crystal	symmetry	functional	remark	magnetic moment [μ_B/atom]
ordered HgGe0.5Si0.5P2	I-4	r²SCAN+rVV10	-	0.00
ZnTi6N4	P-3m1	r²SCAN	the magnetic order is undecided	0.05
AgIn(SeO4)2	C2/m	r²SCANh	-	0.00
Cs16Ag7Nd8VBr48	I4/mmm	HSEsol	4f moments left out; the magnetic order is undecided	0.05
GaSn6Te8	R-3	r²SCAN+rVV10	-	0.00
Fe7Ga3	C2/m	r²SCAN	-	1.77
Ba8HgNi7F32	P1	r²SCAN+U	the magnetic order is undecided	0.04
Zr6FeGa2	P-62m	r²SCAN	-	0.00
Ag2ZnGeS4	I-42m	r²SCAN+rVV10	-	0.00
La3N2	P-3m1	r²SCAN+rVV10	the magnetic order is undecided	0.14
ordered Sb2Se2.625S0.375	P-1	HSE06+D3	-	0.00
CaTi2SnO6	Amm2	HSE06	-	0.00